First-principles data

- PdSi on c-BN(001): r2SCAN meta-GGA interface energy 4.18 J/m^2
- GdSi contact to CdTe (001): r2SCAN meta-GGA interface energy -0.14 J/m^2
- ZnSb2O6 (100) (P42/mnm) on TeO2 (101) (P41212): r2SCAN+rVV10 with HSE06 band edges valence band offset (film relative to the substrate) -1.82 eV, conduction band offset (film relative to the substrate) -3.14 eV
- a-SiO2/largely crystalline HfO2 with a layer of (V,Sr)Ox, V:Sr = 75:25: r2SCAN meta-GGA (remark: a learned potential made the glass) change in threshold voltage -0.378 V, thickness gain 3.383 angstrom, per-cation energy referenced to the corresponding crystalline oxide -0.703 eV
- a-Al2O3–Re3Mn interface: r2SCAN meta-GGA (remark: a learned potential made the glass) work function of the separated electrode 4.422 eV, work of separation with slabs frozen at the interface geometry 2.237 J/m^2
- 1L BiOBr on a Ga (010) electrode: r2SCAN+rVV10 with HSE06 band edges (remark: this method failed a lab check: a barrier's change between two contacts, against spectra) Schottky barrier to the valence band 3.34 eV
- VP (10-10) (P63/mmc) on top of TiSi2 (010) (Cmcm): r2SCAN+rVV10 interface separation energy 2.79 J/m^2, shortest distance across the interface 2.31 angstrom, V_CPD 0.98 eV
- CoSi2 (111) (Fm-3m) on top of Ag2GeS3 (010) (Cmc21): r2SCAN+rVV10 (remark: this method failed a lab check: work of separation) interface separation energy 1.42 J/m^2
- Sr0.5Pb0.5HfO3/SrHf0.25Ti0.75O3 on LaAl0.25Sc0.75O3(001): a dielectric-dependent hybrid + spin-orbit coupling (remark: this method failed a lab check: barrier for electrons) conduction band offset (second layer relative to the first layer) -0.878 eV
- CuGaSe2 (110) (I-42d) on AlP (110) (F-43m): HSE06 hybrid DFT (remark: this method missed its lab check) conduction band offset (film relative to the substrate) -0.27 eV
- Fm-3m NaI(110) on P43212 Cu2S(100): r2SCAN+rVV10 interface separation energy 0.30 J/m^2, shortest distance across the interface 2.64 angstrom, dipole-induced potential shift at the interface -0.67 eV
- 4H-SiC channel with an a-B2Ti2O7 dielectric: r2SCAN with hybrid band edges (remark: a learned potential made the glass) valence band offset (barrier for holes) 2.476 eV